First-principles data

[BEEF-vdW on rev-vdW-DF2 geometries] OH-terminated 4H-SiC(0001), one OH per outermost Si atom, ordered monolayer of the silanetriol C6H8O3Si (O-H* + R-Si(OH)3 → O-Si(OH)2R* + H2O, R = phenyl) (remark: not checked against measurements; on the hexagonally stacked one of this polytype's two terraces; the silanes aren't cross-linked; a small difference, which magnifies errors): reaction energy ΔEr per molecule inserted into the monolayer (from 3.49 to 4.07 molecules/nm², negative if downhill) = 2.2 eV, reaction energy ΔEr per molecule inserted into the monolayer (from 4.07 to 4.88 molecules/nm², negative if downhill) = 5.2 eV
[rev-vdW-DF2] bare tetragonal SrTiO3(001), SrO-ended, ordered monolayer of the phosphonic acid C8H19O3P (R-PO(OH)2 → RPO3H* + H*, R = octyl, H* on a surface anion) (remark: not checked against measurements; a small difference, which magnifies errors; at one density or more, protons moved, so the layer isn't quite the equation's product; at one density or more, includes a rearrangement of the surface): reaction energy ΔEr per molecule inserted into the monolayer (from 2.20 to 3.30 molecules/nm², negative if downhill) = -2.5 eV
[rev-vdW-DF2] bare Rh(111), ordered monolayer of the carboxylic acid C12H22O2 (R-COOH → RCOO* + ½ H2, R = undec-10-enyl) (remark: not checked against measurements; a small difference, which magnifies errors): reaction energy ΔEr per molecule inserted into the monolayer (from 4.02 to 4.60 molecules/nm², negative if downhill) = -1.9 eV, reaction energy ΔEr per molecule inserted into the monolayer (from 4.60 to 5.36 molecules/nm², negative if downhill) = -1.2 eV
[BEEF-vdW on rev-vdW-DF2 geometries] bare monoclinic ZrO2(001) substrate, ordered monolayer of the thiol C18H38S (R-SH → RS* + H*, R = octadecyl, H* on a surface anion) (remark: not checked against measurements; the surface may rebuild to a lower form; a small difference, which magnifies errors; at one density or more, includes a rearrangement of the surface): reaction energy ΔEr per molecule inserted into the monolayer (from 2.48 to 3.73 molecules/nm², negative if downhill) = -1.8 eV
[BEEF-vdW on rev-vdW-DF2 geometries] clean Cu(100), ordered monolayer of the alcohol C4H10O (R-OH → RO* + ½ H2, R = butyl) (remark: not checked against measurements; a small difference, which magnifies errors): reaction energy ΔEr per molecule inserted into the monolayer (from 3.94 to 4.51 molecules/nm², negative if downhill) = -0.9 eV, reaction energy ΔEr per molecule inserted into the monolayer (from 4.51 to 5.26 molecules/nm², negative if downhill) = 0.2 eV
[r2SCAN+rVV10 on rev-vdW-DF2 geometries] pristine (110) surface of rutile GeO2, ordered monolayer of the phosphonic acid C8H19O3P (R-PO(OH)2 → RPO3H* + H*, R = octyl, H* on a surface anion) (remark: not checked against measurements; sensitive to the slab's thickness; a small difference, which magnifies errors; at one density or more, not every molecule is bonded to the surface; at one density or more, a proton has passed between the heads, so the equation gives their average form): reaction energy ΔEr per molecule inserted into the monolayer (from 3.74 to 4.20 molecules/nm², negative if downhill) = -1.7 eV
[BEEF-vdW on rev-vdW-DF2 geometries] hydroxylated rutile SnO2(110), with 4.7 terminal OH and 4.7 bridging OH per nm², ordered monolayer of the silanetriol C4H12O3Si (O-H* + R-Si(OH)3 → O-Si(OH)2R* + H2O, R = butyl) (remark: not checked against measurements; sensitive to the slab's thickness; the silanes aren't cross-linked; a small difference, which magnifies errors; at one density or more, includes a rearrangement of the surface): reaction energy ΔEr per molecule inserted into the monolayer (from 3.11 to 4.66 molecules/nm², negative if downhill) = 0.7 eV
[r2SCAN+rVV10 on rev-vdW-DF2 geometries] clean Ir(111), ordered monolayer of the amine C4H11N (R-NH2 → RNH2*, R = butyl) (remark: not checked against measurements; a thicker slab probably binds a little more strongly; a small difference, which magnifies errors): reaction energy ΔEr per molecule inserted into the monolayer (from 3.93 to 4.49 molecules/nm², negative if downhill) = -0.9 eV, reaction energy ΔEr per molecule inserted into the monolayer (from 4.49 to 5.24 molecules/nm², negative if downhill) = -0.7 eV
[BEEF-vdW on rev-vdW-DF2 geometries] bare MgO(100) surface, ordered monolayer of the sulfonic acid C4H10O3S (R-SO3H → RSO3* + H*, R = butyl, H* on a surface anion) (remark: not checked against measurements; a small difference, which magnifies errors): reaction energy ΔEr per molecule inserted into the monolayer (from 3.25 to 3.79 molecules/nm², negative if downhill) = 0.7 eV, reaction energy ΔEr per molecule inserted into the monolayer (from 3.79 to 4.55 molecules/nm², negative if downhill) = -3.0 eV
[BEEF-vdW on rev-vdW-DF2 geometries] bare Al(111), ordered monolayer of the phosphonic acid C12H27O3P (R-PO(OH)2 → RPO3* + H2, R = dodecyl) (remark: not checked against measurements; a thicker slab binds a little more weakly; a small difference, which magnifies errors): reaction energy ΔEr per molecule inserted into the monolayer (from 3.63 to 4.15 molecules/nm², negative if downhill) = -3.3 eV
[r2SCAN+rVV10 on rev-vdW-DF2 geometries] bare Pt(111), ordered monolayer of the carboxylic acid C3H6O2 (R-COOH → RCOO* + ½ H2, R = ethyl) (remark: not checked against measurements; a small difference, which magnifies errors): reaction energy ΔEr per molecule inserted into the monolayer (from 3.75 to 4.28 molecules/nm², negative if downhill) = -0.9 eV, reaction energy ΔEr per molecule inserted into the monolayer (from 4.28 to 5.00 molecules/nm², negative if downhill) = -0.8 eV
[BEEF-vdW on rev-vdW-DF2 geometries] hydroxylated α-Al2O3(1-102) (terminal OH: 4.1 per nm², bridging OH: 4.1 per nm²), ordered monolayer of the aminosilane C8H21NSi (O-H* + R-SiMe2(NMe2) → O-SiMe2R* + HNMe2, R = butyl) (remark: not checked against measurements; a small difference, which magnifies errors): reaction energy ΔEr per molecule inserted into the monolayer (from 2.05 to 2.74 molecules/nm², negative if downhill) = -0.5 eV
[optB88-vdW on rev-vdW-DF2 geometries] clean Ti(0001), ordered monolayer of the carboxylic acid C5H10O2 (R-COOH → RCOO* + ½ H2, R = butyl) (remark: not checked against measurements; r2SCAN+rVV10's magnetism here may be an artefact; a small difference, which magnifies errors; at one density or more, a carboxylate has bent over, and binds through its carbon too; at one density or more, without spin, though the layer may be magnetic): reaction energy ΔEr per molecule inserted into the monolayer (from 3.85 to 4.49 molecules/nm², negative if downhill) = -5.3 eV, reaction energy ΔEr per molecule inserted into the monolayer (from 4.49 to 5.39 molecules/nm², negative if downhill) = -3.2 eV
[rev-vdW-DF2] bare NiAl(110), ordered monolayer of the thiol C4H10S (R-SH → RS* + ½ H2, R = butyl) (remark: not checked against measurements; a small difference, which magnifies errors): reaction energy ΔEr per molecule inserted into the monolayer (from 3.46 to 4.33 molecules/nm², negative if downhill) = -1.6 eV
[optB88-vdW on rev-vdW-DF2 geometries] bare Nb(110), ordered monolayer of the carboxylic acid C13H26O2 (R-COOH → RCOO* + ½ H2, R = dodecyl) (remark: not checked against measurements; a small difference, which magnifies errors; at one density or more, a carboxylate has bent over, and binds through its carbon too): reaction energy ΔEr per molecule inserted into the monolayer (from 3.72 to 4.34 molecules/nm², negative if downhill) = -3.7 eV, reaction energy ΔEr per molecule inserted into the monolayer (from 4.34 to 5.21 molecules/nm², negative if downhill) = -3.3 eV
[r2SCAN+rVV10 on rev-vdW-DF2 geometries] clean W(110), ordered monolayer of the carboxylic acid C13H26O2 (R-COOH → RCOO* + ½ H2, R = dodecyl) (remark: not checked against measurements; a small difference, which magnifies errors; at one density or more, a carboxylate has bent over, and binds through its carbon too): reaction energy ΔEr per molecule inserted into the monolayer (from 4.04 to 4.72 molecules/nm², negative if downhill) = -4.1 eV